First-principles data

HSE06 predicts that the Sb-Zn pair (Sb_{Sn}–Zn_{Sn}) in rutile SnO2 (P42/mnm) (charge 0, spin 1/2, about Cs symmetry, nucleus: Sn with 6 O at 1.99 to 2.16 Å, 2.16 Å from the atom with the most spin) (remark: the isotropic part lacks core polarization) has a ¹¹⁹Sn isotropic hyperfine parameter of 116 MHz and an A_dip(¹¹⁹Sn) (A∥ = A_iso + 2A_dip) of 6.29 MHz.